Simulation summary

Within DFT (PBEsol), tetragonal SnGeO$_4$ (space group No. 109) is found to have an energy of mixing from SnO2 and GeO2 in the P42/mnm structure of 41.98 meV/atom.